tetragonal LaRhGe in I4_1md, No. 109
functional: r2SCAN
volume: 22.6 Å³ per atom